DFT results

Task: estimate the HSE06 result for Y2SrF8 (space group #12).
Answer: optical absorption threshold at 10 per micron 10.59 eV, spectral reflectance at 589 nm 3.912 %, refractive index at a wavelength of 589 nm 1.493, extinction coefficient κ (λ = 589 nm) 0.000, refractive index at a wavelength of 193 nm 1.570 and extinction coefficient κ (λ = 193 nm) 0.000

Q: What does HSEsol give for LuLiTe2 (space group #164)?
A: The calculated Eg^dir is 2.661 eV.